tetragonal LaIr2SnGe (space group P4/nmm), Al substitutional on Ge, 1 in 8
functional: r2SCAN meta-GGA
lattice constant a: 4.419 Å
lattice constant c: 10.48 Å
mean distance from the doped site to its 4 nearest neighbours: 2.532 Å
change in volume per atom: -0.021 %